hafnium dioxide (HfO2), oxygen recoil atom, monoclinic baddeleyite structure, axes a < b < c, β = 99°, bonded to 3 Hf, 192-atom cell at 0 K, kicked about 3° off the line of one of its bonds, towards that neighbour, 3° from pointing at a bonded neighbour, 68° from the c axis, on a line that passes 0.1 Å from the Hf atom 2.0 Å ahead, one trajectory after a recoil of 35.7 eV | r²SCAN molecular dynamics (remark: the pseudopotentials are a few % off in the closest collision) | time to peak potential energy 5.7 fs | distance between the recoiling atom and its original site at the time of maximum PE 0.89 Å | closest approach between any two hafnium atoms in the cell 2.73 Å | shortest Hf-O interatomic distance in the supercell during the trajectory 1.17 Å | closest approach between any two oxygen atoms in the cell 1.29 Å
Al2O3, recoiling O atom, corundum structure, bonded to 4 Al, 190-atom cell at 0 K, kicked along [0.96 -1 0.04 0.74], 29° from pointing at a bonded neighbour, on a line that passes 0.8 Å from the O atom 2.6 Å ahead, one trajectory after a recoil of 46.9 eV | r²SCAN molecular dynamics | time to peak potential energy 54.2 fs | distance between the recoiling atom and its original site at the time of maximum PE 2.58 Å | closest approach between any two aluminum atoms in the cell 2.03 Å | shortest Al-O interatomic distance in the supercell during the trajectory 1.18 Å | closest approach between any two oxygen atoms in the cell 1.11 Å
trisilicon tetranitride (Si3N4), silicon recoil atom, β-Si3N4 structure, bonded to 4 N, 182-atom cell at 0 K, kicked about 3° off the line of one of its bonds, towards that neighbour, 3° from pointing at a bonded neighbour, 90° from the c axis, on a line that passes 0.1 Å from the N atom 1.7 Å ahead, one trajectory after a recoil of 22.6 eV | r²SCAN molecular dynamics | time to peak potential energy 64.4 fs | distance between the recoiling atom and its original site at the time of maximum PE 0.12 Å | closest approach between any two nitrogen atoms in the cell 1.29 Å | shortest N-Si interatomic distance in the supercell during the trajectory 1.23 Å | closest approach between any two silicon atoms in the cell 2.34 Å
elemental silicon (Si) (Fd-3m), silicon recoil atom, bonded to 4 Si, 144-atom cell at 0 K, kicked about 3° off [311], 32° from pointing at a bonded neighbour, on a line that passes 1.2 Å from the Si atom 2.0 Å ahead, one trajectory after a recoil of 11.9 eV | r²SCAN molecular dynamics | time to peak potential energy 79.2 fs | distance between the recoiling atom and its original site at the time of maximum PE 2.59 Å | closest approach between any two silicon atoms in the cell 1.79 Å
disilicon dinitride oxide (Si2N2O), oxygen recoil atom, sinoite structure, axes c < b < a, bonded to 2 Si, 200-atom cell at 0 K, kicked along [-0.25 0.08 -1], 75° from pointing at a bonded neighbour, on a line that passes 0.5 Å from the Si atom 4.8 Å ahead, one trajectory after a recoil of 10.9 eV | r²SCAN molecular dynamics | time to peak potential energy 54.5 fs | distance between the recoiling atom and its original site at the time of maximum PE 2.55 Å | closest approach between any two nitrogen atoms in the cell 2.63 Å | shortest N-O interatomic distance in the supercell during the trajectory 1.38 Å | shortest N-Si interatomic distance in the supercell during the trajectory 1.65 Å | closest approach between any two oxygen atoms in the cell 2.25 Å